Computed values

Calculations on the (100) mercury(II) hydroxide fluoride surface (P2<sub>1</sub>2<sub>1</sub>2<sub>1</sub>, orthorhombic) (top layer half a layer of Hg, then H, from the bulk band edges) with DFT (r2SCAN) yield an ionization energy of 6.70 eV.
With r²SCAN+rVV10, we obtain for the (100) BaAgScTe<sub>3</sub> surface (P2<sub>1</sub>/m, monoclinic) (top layer Ag, then Te, from the bulk band edges) an ionization energy of 4.48 eV.
Calculations on the (001) Sb<sub>16</sub>Se<sub>21</sub>S<sub>3</sub> surface (P-1, triclinic) (top layer 4 Se, then 4 Sb, from the bulk band edges) with r²SCAN+rVV10 yield an ionization energy of 5.32 eV.
With hybrid DFT (HSE06), we obtain for the (011) rubidium dihydrogen phosphite surface (P2<sub>1</sub>/c, monoclinic) (top layer H, then H<sub>2</sub>O<sub>4</sub>, from the bulk band edges) an ionization energy of 7.66 eV.
With DFT (r2SCAN), we obtain for the (021) K<sub>3</sub>Zr(SO<sub>4</sub>)F<sub>5</sub>·H<sub>2</sub>O surface (P2<sub>1</sub>/c, monoclinic) (top layer H (out of K<sub>2</sub>FH), then O (out of OF), K, H, F (out of OF), OF, KOF, OF, K<sub>2</sub>F (out of K<sub>2</sub>FH) and S, from the bulk band edges) an ionization energy of 6.83 eV.
With DFT (r2SCAN), we obtain for the La3MnAlS7 (10-10) surface (P63, #173) (outermost layer half a plane of Mn, subsurface S, from the bulk band edges) an ionization energy of 4.86 eV.
With hybrid DFT (HSE06), we obtain for the (110) RbCuO surface (I4/mmm, tetragonal) (top layer 2 Rb, then CuO<sub>2</sub>, from the bulk band edges) an ionization energy of 3.38 eV.
Calculations on the (110) Ag<sub>2</sub>CdSiTe<sub>2</sub>Se<sub>2</sub> surface (C2, monoclinic) (top layer half a layer of Cd, then Te, from the bulk band edges) with hybrid DFT (HSE06) yield an ionization energy of 5.55 eV.